DFT results

rock-salt AgCl (space group Fm-3m) (+1.5% biaxial strain in the (110) plane) was studied in GFN1-xTB (tight binding), where its energy relative to the unstrained cell equals 1.437 meV/atom and its mean in-plane stress, positive in tension equals 0.701 GPa.

Within rigid-ion Morse (force field), MgZn4O5 (space group Imm2) (-1.2% uniaxial strain along [010]) is found to have an energy relative to the unstrained cell of 0.529 meV/atom and a uniaxial stress, positive in tension of -1.228 GPa.

A sheet of GeSb2Se4 (+4.8% biaxial strain in its plane) was studied in rev-vdW-DF2, where its energy relative to the unstrained cell equals 29.46 meV/atom and its mean in-plane stress, positive in tension equals 4.714 N/m.

Within PET-OMat-S+D3(BJ) (machine-learned potential), Mg2ZnO3 (space group P-3m1) (-0.8% uniaxial strain along [0001]) is found to have an energy relative to the unstrained cell of 0.554 meV/atom and a uniaxial stress, positive in tension of -2.322 GPa.

antifluorite Rb2Se (+2.4% biaxial strain in (110), no Poisson relaxation) was studied in PET-MAD-S 1.6 (machine-learned potential), where its energy relative to the unstrained cell equals 5.056 meV/atom and its mean in-plane stress, positive in tension equals 0.735 GPa.

cubic YbAu2In (space group Fm-3m) (+1.5% biaxial strain in (111), no Poisson relaxation) was studied in CHGNet 0.3.0 (machine-learned potential), where its energy relative to the unstrained cell equals 3.685 meV/atom and its mean in-plane stress, positive in tension equals 1.449 GPa.

Within LDA, sphalerite-type CdTe (applied [110]–[001] shear of +4.5%) is found to have an energy relative to the unstrained cell of 4.478 meV/atom and a shear stress of 0.951 GPa.

Within r2SCAN, CdZnTe2 (space group P3m1) (+3% biaxial strain in the (0001) plane) is found to have an energy relative to the unstrained cell of 13.50 meV/atom and a mean in-plane stress, positive in tension of 2.288 GPa.

Within CHGNet 0.3.0 (machine-learned potential), monoclinic Hf3VO8 (space group C2/m) (+1% uniaxial strain parallel to [010]) is found to have an energy relative to the unstrained cell of 0.930 meV/atom and a uniaxial stress, positive in tension of 2.474 GPa.

beta-NiZn (space group Pm-3m) (-3.6% uniaxial strain parallel to [001]) was studied in PBEsol (remark: doubtful), where its energy relative to the unstrained cell equals -0.437 meV/atom.

Within PET-OMat-S (machine-learned potential), CoNi2Cu (space group C2/m) (-2% biaxial strain in the (001) plane) is found to have an energy relative to the unstrained cell of 8.425 meV/atom and a mean in-plane stress, positive in tension of -6.362 GPa.

monoclinic PbSbS2Br (space group C2/m) (-1% uniaxial strain parallel to [100]) was studied in r2SCAN+rVV10, where its energy relative to the unstrained cell equals 0.349 meV/atom and its uniaxial stress, positive in tension equals -0.395 GPa.

Zn4S3Se (space group P3m1) (+1.5% biaxial strain in the (11-20) plane, other dimensions held) was studied in Stillinger-Weber (force field), where its energy relative to the unstrained cell equals 5.054 meV/atom and its mean in-plane stress, positive in tension equals 2.506 GPa.

Within PET-MAD-S 1.6 (machine-learned potential), orthorhombic Cd2Hg2SeSTe2 (space group Pmm2) (under biaxial strain of -2.25% in the (010) plane) is found to have an energy relative to the unstrained cell of 7.082 meV/atom and a mean in-plane stress, positive in tension of -1.581 GPa.

monoclinic CdZnP2S6 (space group C2) (under biaxial strain of -1% in the (001) plane) was studied in PET-OMat-S+D3(BJ) (machine-learned potential), where its energy relative to the unstrained cell equals 1.799 meV/atom and its mean in-plane stress, positive in tension equals -1.421 GPa.

orthorhombic WO3 (space group Cmcm) (-1% uniaxial strain parallel to [100]) was studied in MACE-MPA-0 (machine-learned potential), where its energy relative to the unstrained cell equals 0.815 meV/atom and its uniaxial stress, positive in tension equals -1.824 GPa.

Within PBE, orthorhombic Ba2Sn (space group Pnma) (+3% uniaxial strain parallel to [001]) is found to have an energy relative to the unstrained cell of 3.575 meV/atom and a uniaxial stress, positive in tension of 0.873 GPa.

orthorhombic TiSnSe4 (space group Imma) (under biaxial strain of -2.25% in the (001) plane) was studied in PET-MAD-S 1.6 (machine-learned potential), where its energy relative to the unstrained cell equals 5.731 meV/atom and its mean in-plane stress, positive in tension equals -1.721 GPa.

Within MACE-MPA-0 (machine-learned potential), monoclinic YInGa2Al2P6 (space group Cm) (-2.4% biaxial strain in (010), no Poisson relaxation) is found to have an energy relative to the unstrained cell of 14.79 meV/atom and a mean in-plane stress, positive in tension of -4.346 GPa.

monoclinic In2GaAlN4 (space group Pc) (under biaxial strain of -1.6% in the (001) plane) was studied in PET-OMat-S+D3(BJ) (machine-learned potential), where its energy relative to the unstrained cell equals 7.289 meV/atom and its mean in-plane stress, positive in tension equals -5.757 GPa.

trigonal ordered Cd0.5Zn0.5O (space group P3m1) (under biaxial strain of +1% in the (0001) plane) was studied in PBE, where its energy relative to the unstrained cell equals 1.144 meV/atom and its mean in-plane stress, positive in tension equals 1.353 GPa.

tetragonal BaCaF2Cl2 (space group P4mm) (-0.8% uniaxial strain parallel to [001]) was studied in LDA, where its energy relative to the unstrained cell equals 0.253 meV/atom and its uniaxial stress, positive in tension equals -0.422 GPa.

Within PBEsol, rhombohedral Cu2Ti3TeP6O24 (space group R3) (under biaxial strain of +1.5% in the (0001) plane) is found to have an energy relative to the unstrained cell of 3.466 meV/atom and a mean in-plane stress, positive in tension of 2.929 GPa.

Within PBEsol, CsBiO3 (space group Pm-3m) (-0.8% uniaxial strain along [001]) is found to have an energy relative to the unstrained cell of 0.658 meV/atom and a uniaxial stress, positive in tension of -1.496 GPa.